crystal & case & theory & remark & result \\
\hline
NH$_{3}$* + F* -> NH$_{2}$* + HF* on Rh (211) & - & r²SCAN+rVV10//rev-vdW-DF2 & not checked against measurements; the slab's lower magnetic state isn't used & reaction energy relative to isolated adsorbed species, without coadsorbate interactions 0.37 eV \\
amorphous SiO2 with 4.1 OH per nm² & reaction O-H* + SiHCl3 → O-SiCl3* + H2, 1.45 nm² cell & optB88-vdW//r²SCAN+rVV10 & not checked against measurements; one patch of a glass that a learned potential made; the slab has a lower form & energy change of reaction from isolated reactants to adsorbed products -1.24 eV; energy of the separated products relative to the separated reactants -1.16 eV; desorption energy of the gaseous by-product 0.07 eV \\
elementary step *BO → *B + *O on Mo(111) & - & r²SCAN+rVV10//rev-vdW-DF2 & not checked against measurements & reaction energy relative to isolated adsorbed species, without coadsorbate interactions 0.31 eV \\
the reaction Rh(acac)* → Rh(CH3C(O)CC(CH3)O)* + H* on Al/Rh-terminated RhAl(110) & acac: acetylacetonate & RPBE//rev-vdW-DF2 & this method puts whole depositions too far uphill & reaction energy relative to isolated adsorbed species, without coadsorbate interactions -0.03 eV \\
Langmuir–Hinshelwood step CH* + O* → C* + OH* on Ru(10-15) & - & RPBE//rev-vdW-DF2 & not checked against measurements & reaction energy relative to isolated adsorbed species, without coadsorbate interactions 0.34 eV \\
the reaction CH3CO* → CH2CO* + H* on Ir(111) precovered with 15.5 Zn per nm² & 1.03 nm² cell & RPBE//rev-vdW-DF2 & not checked against measurements & reaction energy relative to isolated adsorbed species, without coadsorbate interactions 1.41 eV \\
the reaction MoO(HCl)(NH2)* → MoO(NH2)* + HCl* on Mo/N-terminated β-Mo2N(001) & - & rev-vdW-DF2 & this method puts whole depositions too far uphill & reaction energy relative to isolated adsorbed species, without coadsorbate interactions -0.84 eV \\
Si(111) whose top-layer Si atoms each carry one F & etch step (*Si)2SiF2 + F2(g) → (*Si)SiF3 + *SiF (F2 breaking the Si-Si back bond; once the site has reacted with 1 F2), 1.15 nm² supercell & ωB97M-V//r²SCAN+rVV10 & not checked against measurements; a ligand bridges two atoms, which the equation doesn't show; an adsorbed atom starts beneath the surface; other bonds change too & reaction energy ΔE$_{r}$ from the isolated reactants to the product -6.48 eV \\